First-principles data

With HSE06, we obtain for Mg3GeS4 [Pmmn] a calculated E_gap of 1.97 eV.
With r2SCAN+rVV10, we obtain for BN₂S₂OF₇ [P2₁/m] a magnetic moment per atom of 0.00 Bohr magnetons per atom.
With HSE06+D3, we obtain for Si₂As₄Se [Pnma] a calculated E_gap of 0.85 eV.
Calculations on monoclinic gadolinium(III) oxide with r²SCAN yield a maximum on-site magnetic moment of 6.85 μ_B, a magnetic polarization J of 0.00 T and an energy advantage of parallel spin alignment over the best alternative arrangement of -5 meV per magnetic atom.